r2SCAN+rVV10 predicts that C44H28LiN4 (space group P-1, #2) has an energy above the convex hull of 206 meV per atom, a cohesive energy (E_coh) of 5.48 eV per atom and a crystallographic density Dx of 1.38 g/cm^3.

r²SCAN gives Sm5Ir2 (space group C2/c) an energy above the convex hull of 0.0 meV per atom and a SOC-corrected formation energy of -0.641 eV per atom.

r2SCAN+rVV10 gives CsIn2NpI6 (space group R3, #146) an energy above the convex hull of 75 meV per atom.

r²SCAN gives A-type Sm2O3 an energy above the convex hull of 18 meV per atom.

r2SCAN+rVV10 gives Fr2N2Br (space group C2/m, #12) an energy above the convex hull of 14 meV per atom.

r²SCAN gives Mn2FeGa (space group Imm2, #44) an energy above the convex hull of 31 meV per atom, a density of states at the Fermi level of 0.32 per eV per atom and a γ_band of 3.00 mJ/(mol K²).

r²SCAN predicts that La6In2C (space group Fm-3m, #225) has an energy above the convex hull of 2 meV per atom, a cohesive energy (E_coh) of 4.46 eV per atom, a density of states at the Fermi level of 0.54 per eV per atom and a γ_band of 11.43 mJ/(mol K²).

r²SCAN gives Ti2Ni2IrPtGa2 (space group Pm) an energy above the convex hull of 21 meV per atom, a cohesive energy (E_coh) of 5.35 eV per atom, a density of states at the Fermi level of 0.60 per eV per atom, a γ_band of 11.36 mJ/(mol K²), a crystallographic density Dx of 11.24 g/cm^3 and a SOC-corrected formation energy of -0.702 eV per atom.

r²SCAN gives Mn6AlGe (space group P4/mmm, #123) an energy above the convex hull of 0.0 meV per atom and a crystallographic density Dx of 6.81 g/cm^3.

r²SCAN gives PmSm4N5 (space group I4, #79) an energy above the convex hull of 0.0 meV per atom.

r2SCAN+U gives inverse spinel CuFe2O4 (space group Imma) an energy above the convex hull of 35 meV per atom.

r²SCAN gives Hf5TiFe4 (space group P4/mmm, #123) an energy above the convex hull of 78 meV per atom, a cohesive energy (E_coh) of 5.60 eV per atom, a density of states at the Fermi level of 0.39 per eV per atom, a γ_band of 9.2 mJ/(mol K²), a crystallographic density Dx of 11.79 g/cm^3 and a SOC-corrected formation energy of -0.095 eV per atom.

r²SCAN predicts that Yb2Fe12P7 (space group P-6, #174) has an energy above the convex hull of 24 meV per atom.

r²SCAN gives AgIn12Ga6 (space group R-3, #148) an energy above the convex hull of 80 meV per atom.

r²SCAN gives PdAu3F9 (space group Cc, #9) an energy above the convex hull of 125 meV per atom.

r²SCAN gives Li2NbO3 (space group P-1) an energy above the convex hull of 76 meV per atom, a cohesive energy (E_coh) of 5.56 eV per atom, a density of states at the Fermi level of 0.03 per eV per atom, a γ_band of 0.36 mJ/(mol K²) and a crystallographic density Dx of 4.57 g/cm^3.